Computed values

Formula  Space group  System  Method  Remark  Result
C4H12CaO10  P-1  p-type carriers  HSE06+SOC  The holes are so heavy that they may hop rather than move in bands, which the calculation assumes  thermopower at room temperature for a doping level of 1e+21 cm⁻³ 110 μV K⁻¹
strontium palladium phosphide (Sr2Pd3P3)  Immm  n-type carriers  r2SCAN+SOC  The undoped crystal's own electrons and holes change the coefficient by 10 μV/K or more up to 10²¹ per cm³ at 300 K, up to 10²¹ at 600 K and up to 10²¹ at 900 K, and the second set's often at heavier doping and lower temperature too. Those values hang on the overlap, and on giving electrons and holes the same relaxation time. r2SCAN can close a real gap  thermopower at room temperature for a doping level of 1e+18 cm⁻³ 0 μV K⁻¹; thermopower at room temperature for a doping level of 1e+19 cm⁻³ 0 μV K⁻¹; thermopower at room temperature for a doping level of 1e+20 cm⁻³ 0 μV K⁻¹; thermopower at room temperature for a doping level of 1e+21 cm⁻³ -1 μV K⁻¹
TiCoBi intermetallic  F-43m  p-type carriers  HSE06+SOC  -  thermopower at room temperature for a doping level of 1e+18 cm⁻³ 591 μV K⁻¹; thermopower at room temperature for a doping level of 1e+19 cm⁻³ 394 μV K⁻¹; thermopower at room temperature for a doping level of 1e+20 cm⁻³ 206 μV K⁻¹; thermopower at room temperature for a doping level of 1e+21 cm⁻³ 68 μV K⁻¹
zinc sulfide (ZnS)  P3m1  n-type carriers  HSE06+SOC  -  thermopower at room temperature for a doping level of 1e+18 cm⁻³ -287 μV K⁻¹; thermopower at room temperature for a doping level of 1e+19 cm⁻³ -115 μV K⁻¹; thermopower at room temperature for a doping level of 1e+20 cm⁻³ -30 μV K⁻¹
Be2Sn2AsP3  C2  n-type carriers  HSE06+SOC  -  thermopower at room temperature for a doping level of 1e+18 cm⁻³ -464 μV K⁻¹; thermopower at room temperature for a doping level of 1e+19 cm⁻³ -269 μV K⁻¹; thermopower at room temperature for a doping level of 1e+20 cm⁻³ -101 μV K⁻¹; thermopower at room temperature for a doping level of 1e+21 cm⁻³ -41 μV K⁻¹
27R-silicon carbide  -  p-type carriers  HSE06+SOC  -  thermopower at room temperature for a doping level of 1e+21 cm⁻³ 65 μV K⁻¹
3R-calcium digermanide  -  p-type carriers  HSE06+SOC  -  thermopower at room temperature for a doping level of 1e+18 cm⁻³ -23 μV K⁻¹; thermopower at room temperature for a doping level of 1e+19 cm⁻³ -23 μV K⁻¹; thermopower at room temperature for a doping level of 1e+20 cm⁻³ -22 μV K⁻¹; thermopower at room temperature for a doping level of 1e+21 cm⁻³ 8 μV K⁻¹
YLF (LiYF4)  I41/a  n-type carriers  HSE06+SOC  -  thermopower at room temperature for a doping level of 1e+18 cm⁻³ -435 μV K⁻¹; thermopower at room temperature for a doping level of 1e+19 cm⁻³ -244 μV K⁻¹; thermopower at room temperature for a doping level of 1e+20 cm⁻³ -95 μV K⁻¹; thermopower at room temperature for a doping level of 1e+21 cm⁻³ -54 μV K⁻¹
lead tin telluride (Pb3SnTe4)  Pm-3m  n-type carriers  HSE06+SOC  -  thermopower at room temperature for a doping level of 1e+18 cm⁻³ -3 μV K⁻¹; thermopower at room temperature for a doping level of 1e+19 cm⁻³ -62 μV K⁻¹; thermopower at room temperature for a doping level of 1e+20 cm⁻³ -46 μV K⁻¹
calcium copper oxide (CaCu2O4)  I41/a  p-type carriers  HSE06+SOC  The holes are so heavy that they may hop rather than move in bands, which the calculation assumes  thermopower at room temperature for a doping level of 1e+18 cm⁻³ 818 μV K⁻¹; thermopower at room temperature for a doping level of 1e+19 cm⁻³ 620 μV K⁻¹; thermopower at room temperature for a doping level of 1e+20 cm⁻³ 422 μV K⁻¹; thermopower at room temperature for a doping level of 1e+21 cm⁻³ 225 μV K⁻¹
CuInSeS  I212121  p-type carriers  HSE06+SOC  -  thermopower at room temperature for a doping level of 1e+18 cm⁻³ 541 μV K⁻¹; thermopower at room temperature for a doping level of 1e+19 cm⁻³ 347 μV K⁻¹; thermopower at room temperature for a doping level of 1e+20 cm⁻³ 176 μV K⁻¹; thermopower at room temperature for a doping level of 1e+21 cm⁻³ 66 μV K⁻¹
Sr6ScAl(BO3)6  R-3  electrons  HSE06+SOC  The electrons are so heavy that they may hop rather than move in bands, which the calculation assumes  thermopower at room temperature for a doping level of 1e+18 cm⁻³ -792 μV K⁻¹; thermopower at room temperature for a doping level of 1e+19 cm⁻³ -594 μV K⁻¹; thermopower at room temperature for a doping level of 1e+20 cm⁻³ -395 μV K⁻¹; thermopower at room temperature for a doping level of 1e+21 cm⁻³ -191 μV K⁻¹
GaAlSbAs  R3m  p-type carriers  HSE06+SOC  -  thermopower at room temperature for a doping level of 1e+18 cm⁻³ 83 μV K⁻¹; thermopower at room temperature for a doping level of 1e+19 cm⁻³ 147 μV K⁻¹; thermopower at room temperature for a doping level of 1e+20 cm⁻³ 64 μV K⁻¹
bismuth tantalum oxide (Bi7Ta3O18)  C2/m  n-type carriers  DFT-HSE06  -  thermopower at room temperature for a doping level of 1e+18 cm⁻³ -512 μV K⁻¹; thermopower at room temperature for a doping level of 1e+19 cm⁻³ -316 μV K⁻¹; thermopower at room temperature for a doping level of 1e+20 cm⁻³ -143 μV K⁻¹; thermopower at room temperature for a doping level of 1e+21 cm⁻³ -49 μV K⁻¹
Ba2SrBN3  P4/mmm  p-type carriers  HSE06+SOC  -  thermopower at room temperature for a doping level of 1e+18 cm⁻³ 616 μV K⁻¹; thermopower at room temperature for a doping level of 1e+19 cm⁻³ 419 μV K⁻¹; thermopower at room temperature for a doping level of 1e+20 cm⁻³ 233 μV K⁻¹; thermopower at room temperature for a doping level of 1e+21 cm⁻³ 104 μV K⁻¹
barium strontium bismuth sulfide (Ba2Sr2Bi2S)  I4/mmm  n-type carriers  HSE06+SOC  -  thermopower at room temperature for a doping level of 1e+18 cm⁻³ -335 μV K⁻¹; thermopower at room temperature for a doping level of 1e+19 cm⁻³ -156 μV K⁻¹; thermopower at room temperature for a doping level of 1e+20 cm⁻³ -53 μV K⁻¹
tetraindium tritelluride (In4Te3)  Pnnm  p-type carriers  HSE06+SOC  -  thermopower at room temperature for a doping level of 1e+21 cm⁻³ 6 μV K⁻¹
Cu2SnO3  Imm2  electrons  HSE06+SOC  -  thermopower at room temperature for a doping level of 1e+18 cm⁻³ -13 μV K⁻¹; thermopower at room temperature for a doping level of 1e+19 cm⁻³ -15 μV K⁻¹; thermopower at room temperature for a doping level of 1e+20 cm⁻³ -32 μV K⁻¹; thermopower at room temperature for a doping level of 1e+21 cm⁻³ -16 μV K⁻¹
magnesium palladium platinum oxide (MgPd2PtO6)  Cmmm  n-type carriers  HSE06+SOC  -  thermopower at room temperature for a doping level of 1e+18 cm⁻³ -413 μV K⁻¹; thermopower at room temperature for a doping level of 1e+19 cm⁻³ -235 μV K⁻¹; thermopower at room temperature for a doping level of 1e+20 cm⁻³ -146 μV K⁻¹; thermopower at room temperature for a doping level of 1e+21 cm⁻³ -112 μV K⁻¹
ScGeSe3  Cmc21  n-type carriers  HSE06+SOC  -  thermopower at room temperature for a doping level of 1e+21 cm⁻³ 1 μV K⁻¹
barium yttrium gold oxide (Ba2YAuO6)  Fm-3m  p-type carriers  HSE06+SOC  -  thermopower at room temperature for a doping level of 1e+18 cm⁻³ 731 μV K⁻¹; thermopower at room temperature for a doping level of 1e+19 cm⁻³ 533 μV K⁻¹; thermopower at room temperature for a doping level of 1e+20 cm⁻³ 336 μV K⁻¹; thermopower at room temperature for a doping level of 1e+21 cm⁻³ 153 μV K⁻¹
strontium aluminum silicide (Sr3Al2Si2)  Immm  n-type carriers  HSE06+SOC  -  thermopower at room temperature for a doping level of 1e+19 cm⁻³ -1 μV K⁻¹